| formula | case | theory | remark | result |
|---|---|---|---|---|
| gas-phase reaction Sn(OiPr)4 → Sn(OiPr)3 + OiPr | - | a collision-limit estimate on ωB97M(2)//PBE0-D3(BJ) | not checked against measurements | upper limit of log10 k∞ (k∞ in s⁻¹) at 200 °C -15.8; upper limit of log10 k∞ (k∞ in s⁻¹) at 300 °C -9.4; upper limit of log10 k∞ (k∞ in s⁻¹) at 400 °C -4.9 |
| gas-phase reaction PH2(OEt) → PH2 + OEt | - | a collision-limit estimate on ωB97M-V//PBE0-D3(BJ) | not checked against measurements | upper limit of log10 k∞ (k∞ in s⁻¹) at 200 °C -17.4; upper limit of log10 k∞ (k∞ in s⁻¹) at 300 °C -11.0; upper limit of log10 k∞ (k∞ in s⁻¹) at 400 °C -6.5 |
| gas-phase reaction SiH3F → SiH2F + H | - | a collision-limit estimate on ωB97M(2)//PBE0-D3(BJ) | not checked against measurements | upper limit of log10 k∞ (k∞ in s⁻¹) at 200 °C -26.4; upper limit of log10 k∞ (k∞ in s⁻¹) at 300 °C -18.7; upper limit of log10 k∞ (k∞ in s⁻¹) at 400 °C -13.4 |
| gas-phase reaction HfF(NMe2)3 → Hf(NMe2)3 + F | - | a collision-limit estimate on r²SCAN-D4//PBE0-D3(BJ) | not checked against measurements | upper limit of log10 k∞ (k∞ in s⁻¹) at 200 °C -57.4; upper limit of log10 k∞ (k∞ in s⁻¹) at 300 °C -44.4; upper limit of log10 k∞ (k∞ in s⁻¹) at 400 °C -35.2 |
| the gas-phase reaction WCl4(OH)2 → WCl3(OH)2 + Cl | - | a collision-limit estimate on ωB97M-V//PBE0-D3(BJ) | not checked against measurements | upper limit of log10 k∞ (k∞ in s⁻¹) at 200 °C -4.9; upper limit of log10 k∞ (k∞ in s⁻¹) at 300 °C -1.0; upper limit of log10 k∞ (k∞ in s⁻¹) at 400 °C 1.8 |
| gas-phase reaction ZnMe(SiH3) → Zn(SiH3) + Me | - | a collision-limit estimate on ωB97M-V//PBE0-D3(BJ) | not checked against measurements | upper limit of log10 k∞ (k∞ in s⁻¹) at 200 °C -15.3; upper limit of log10 k∞ (k∞ in s⁻¹) at 300 °C -9.5; upper limit of log10 k∞ (k∞ in s⁻¹) at 400 °C -5.4 |
| gas-phase reaction Zr(OMe)4(OH2) → Zr(OMe)4 + H2O | - | a collision-limit estimate on ωB97M-V//PBE0-D3(BJ) | not checked against measurements; at the collision or kT/h limit | upper limit of log10 k∞ (k∞ in s⁻¹) at 400 °C 13.1 |
| gas-phase reaction ZrF → Zr + F | - | a collision-limit estimate on PBE0-D3(BJ) | not checked against measurements; a ground state's spin is unsure; spin-orbit coupling is treated only roughly | upper limit of log10 k∞ (k∞ in s⁻¹) at 200 °C -52.3; upper limit of log10 k∞ (k∞ in s⁻¹) at 300 °C -40.5; upper limit of log10 k∞ (k∞ in s⁻¹) at 400 °C -32.2 |
| the gas-phase reaction ZnCl(OPh) → ZnCl + OPh | - | a collision-limit estimate on r²SCAN-D4//PBE0-D3(BJ) | not checked against measurements | upper limit of log10 k∞ (k∞ in s⁻¹) at 200 °C -11.4; upper limit of log10 k∞ (k∞ in s⁻¹) at 300 °C -6.2; upper limit of log10 k∞ (k∞ in s⁻¹) at 400 °C -2.5 |
| gas-phase reaction InH2Br → InH2 + Br | - | a collision-limit estimate on PBE0-D3(BJ) | not checked against measurements | upper limit of log10 k∞ (k∞ in s⁻¹) at 200 °C -23.2; upper limit of log10 k∞ (k∞ in s⁻¹) at 300 °C -16.4; upper limit of log10 k∞ (k∞ in s⁻¹) at 400 °C -11.6 |
| the gas-phase reaction Pt(iPrCp)2 → Pt(iPrCp) + iPrCp | - | a collision-limit estimate on CCSD(T)//PBE0-D3(BJ) | not checked against measurements | upper limit of log10 k∞ (k∞ in s⁻¹) at 200 °C -16.7; upper limit of log10 k∞ (k∞ in s⁻¹) at 300 °C -9.9; upper limit of log10 k∞ (k∞ in s⁻¹) at 400 °C -5.2 |
| gas-phase reaction AlF3(C2H4) → AlF3 + C2H4 | - | a collision-limit estimate on r²SCAN-D4//PBE0-D3(BJ) | not checked against measurements | upper limit of log10 k∞ (k∞ in s⁻¹) at 200 °C 8.5; upper limit of log10 k∞ (k∞ in s⁻¹) at 300 °C 9.9; upper limit of log10 k∞ (k∞ in s⁻¹) at 400 °C 10.8 |
| the gas-phase reaction PCl2(OH) → PCl2 + OH | - | a collision-limit estimate on r²SCAN-D4//PBE0-D3(BJ) | not checked against measurements | upper limit of log10 k∞ (k∞ in s⁻¹) at 200 °C -24.8; upper limit of log10 k∞ (k∞ in s⁻¹) at 300 °C -17.3; upper limit of log10 k∞ (k∞ in s⁻¹) at 400 °C -12.1 |
| gas-phase reaction NbF2 → NbF + F | - | a collision-limit estimate on PBE0-D3(BJ) | not checked against measurements | upper limit of log10 k∞ (k∞ in s⁻¹) at 200 °C -52.9; upper limit of log10 k∞ (k∞ in s⁻¹) at 300 °C -40.8; upper limit of log10 k∞ (k∞ in s⁻¹) at 400 °C -32.3 |
| the gas-phase reaction Ta(nPr)F4 → TaF4 + nPr | - | a collision-limit estimate on CCSD(T)//PBE0-D3(BJ) | not checked against measurements | upper limit of log10 k∞ (k∞ in s⁻¹) at 200 °C -11.4; upper limit of log10 k∞ (k∞ in s⁻¹) at 300 °C -6.0; upper limit of log10 k∞ (k∞ in s⁻¹) at 400 °C -2.2 |
| gas-phase reaction GaMe3(OH2) → GaMe3 + H2O | - | a collision-limit estimate on ωB97M-V//PBE0-D3(BJ) | not checked against measurements; at the collision or kT/h limit | upper limit of log10 k∞ (k∞ in s⁻¹) at 400 °C 13.1 |
| gas-phase reaction [SnF2]2 → 2 SnF2 | - | a collision-limit estimate on ωB97M-V//PBE0-D3(BJ) | not checked against measurements | upper limit of log10 k∞ (k∞ in s⁻¹) at 200 °C 0.6; upper limit of log10 k∞ (k∞ in s⁻¹) at 300 °C 3.7; upper limit of log10 k∞ (k∞ in s⁻¹) at 400 °C 5.8 |
| gas-phase reaction YCp3(SMe2) → YCp3 + Me2S | - | a collision-limit estimate on ωB97M(2)//PBE0-D3(BJ) | not checked against measurements | upper limit of log10 k∞ (k∞ in s⁻¹) at 200 °C 10.8; upper limit of log10 k∞ (k∞ in s⁻¹) at 300 °C 12.0; upper limit of log10 k∞ (k∞ in s⁻¹) at 400 °C 12.9 |
| gas-phase reaction [InH2(NEt2)]2 → 2 InH2(NEt2) | - | a collision-limit estimate on r²SCAN-D4//PBE0-D3(BJ) | not checked against measurements | upper limit of log10 k∞ (k∞ in s⁻¹) at 200 °C -0.7; upper limit of log10 k∞ (k∞ in s⁻¹) at 300 °C 3.1; upper limit of log10 k∞ (k∞ in s⁻¹) at 400 °C 5.7 |
| gas-phase reaction Ti(NMe2)3(dmp) → Ti(NMe2)3 + dmp | dmp: 3-dimethylaminopropyl | a collision-limit estimate on CCSD(T)//PBE0-D3(BJ) | not checked against measurements | upper limit of log10 k∞ (k∞ in s⁻¹) at 200 °C -10.6; upper limit of log10 k∞ (k∞ in s⁻¹) at 300 °C -4.9; upper limit of log10 k∞ (k∞ in s⁻¹) at 400 °C -1.0 |
| gas-phase reaction Si(NH2)(NMe2)3 → Si(NH2)(NMe2)2 + NMe2 | - | a collision-limit estimate on CCSD(T)//PBE0-D3(BJ) | not checked against measurements | upper limit of log10 k∞ (k∞ in s⁻¹) at 200 °C -25.0; upper limit of log10 k∞ (k∞ in s⁻¹) at 300 °C -17.0; upper limit of log10 k∞ (k∞ in s⁻¹) at 400 °C -11.4 |
| the gas-phase reaction Y(iPr)Cl2 → YCl2 + iPr | - | a collision-limit estimate on ωB97M-V//PBE0-D3(BJ) | not checked against measurements | upper limit of log10 k∞ (k∞ in s⁻¹) at 200 °C -9.3; upper limit of log10 k∞ (k∞ in s⁻¹) at 300 °C -4.3; upper limit of log10 k∞ (k∞ in s⁻¹) at 400 °C -0.8 |
| gas-phase reaction GeH3(NCO) → GeH3 + NCO | - | a collision-limit estimate on PBE0-D3(BJ) | not checked against measurements | upper limit of log10 k∞ (k∞ in s⁻¹) at 200 °C -26.7; upper limit of log10 k∞ (k∞ in s⁻¹) at 300 °C -19.0; upper limit of log10 k∞ (k∞ in s⁻¹) at 400 °C -13.5 |
| the gas-phase reaction AlH2(NHMe) → AlH2 + NHMe | - | a collision-limit estimate on r²SCAN-D4//PBE0-D3(BJ) | not checked against measurements | upper limit of log10 k∞ (k∞ in s⁻¹) at 200 °C -25.3; upper limit of log10 k∞ (k∞ in s⁻¹) at 300 °C -17.6; upper limit of log10 k∞ (k∞ in s⁻¹) at 400 °C -12.3 |